* 3C-SiC (space group F-43m), Au on Si's site, 3C polytype, charge -1, spin 1, about C3v symmetry, nucleus: Si with 4 C at 1.83 to 1.89 Å, 3.16 Å from the atom with the most spin, mean of 3 alike: PBEsol on HSE06 geometries (remark: the ground state is unsure) net spin on the atom (in its Voronoi cell) 0.006 electrons
* monoclinic HfO2 (space group P21/c), Sc on Hf's site next to Ta on Hf's site, charge -1, spin 1/2, about C1 symmetry, nucleus: O with 3 Hf at 2.13 to 2.25 Å and 1 Ta at 2.18 Å, 2.18 Å from the atom with the most spin: r2SCAN on HSE06 geometries net spin on the atom (in its Voronoi cell) 0.043 electrons